GGA-PBEsol gives Tl_{Hg} in HgMgSeTe in R3m, rhombohedral (25% Tl) a calculated gap between filled and empty levels of 0.000 eV.
r2SCAN meta-GGA predicts that InAl3AsSb3 in R3m has a calculated gap between filled and empty levels of 0.198 eV.
r²SCAN0 predicts that neutral Li_{i} in BN in P-6m2, hexagonal (48-atom cell) has a calculated gap between filled and empty levels of 1.209 eV.
LAK predicts that neutral Pb_{Te} (site 3 of 3) in ordered PbSe0.5Te0.5 in Pm, monoclinic (24-atom cell) has a calculated gap between filled and empty levels of 0.000 eV.